Q: What does HSE06 + SOC give for conduction electrons in CuSnIrS4 (Imma, no. 74)?
A: The thermopower S with 1e+18 carriers/cm³ at 900 K is -550 μV/K, the thermopower S with 1e+19 carriers/cm³ at 900 K is -354 μV/K and the thermopower S with 1e+20 carriers/cm³ at 900 K is -174 μV/K.

Q: What does r2SCAN + SOC give for p-type carriers in C7H7MgNO6 (C2/c, no. 15) (remark: The holes are so heavy that they may hop rather than move in bands, which the calculation assumes)?
A: The thermopower S with 1e+18 carriers/cm³ at 600 K is 792 μV/K, the thermopower S with 1e+19 carriers/cm³ at 600 K is 594 μV/K, the thermopower S with 1e+20 carriers/cm³ at 600 K is 396 μV/K and the thermopower S with 1e+21 carriers/cm³ at 600 K is 199 μV/K.

Task: estimate the r2SCAN meta-GGA result for FrSbBrF3 (P-1).
Answer: francium phonon band centre 42 cm^-1, antimony phonon band centre 145 cm^-1, bromine phonon band centre 71 cm^-1 and fluorine phonon band centre 263 cm^-1

Q: What does r2SCAN + SOC give for LaYO2Te (I4mm, no. 107)?
A: The intrinsic carrier conc. (T = 900 K) is 2.9e+15 cm⁻³.

Task: estimate the r2SCAN meta-GGA result for tricalcium dinitride (Ca3N2) (R-3c, no. 167).
Answer: one-dimensional rms displacement of Ca atoms at 298 K 0.087 Å and one-dimensional rms displacement of N atoms at 298 K 0.091 Å

Q: What does r2SCAN meta-GGA give for NaBa3TaO6 (R-3c)?
A: The optical dielectric constant is 3.87, the ε_ionic is 16.0, the real part of the refractive index is 1.97, the double refraction is 0.055, the below-gap reflectance is 0.106 and the high-frequency polarizability α∞ is 21.3 Å³ per formula unit.

Task: estimate the r2SCAN meta-GGA result for L12 TaIr3 (Pm-3m).
Answer: average linear thermal expansion coefficient at room temperature 6.0 ppm/K, average linear CTE (300–1000 K) 6.3 ppm/K, mean linear CTE at room temperature (full QHA) 6.3 ppm/K, thermodynamic Gruneisen parameter (300 K) 2.33, thermal pressure coefficient at room temperature 6.3 MPa/K and zero-point volume expansion 0.20 % of volume

Task: estimate the r2SCAN meta-GGA result for CaMg2AsP (P3m1) (at 300 K).
Answer: frequency below which phonons contribute 50% of κL 83 cm^-1 and frequency below which phonons contribute 90% of κL 157 cm^-1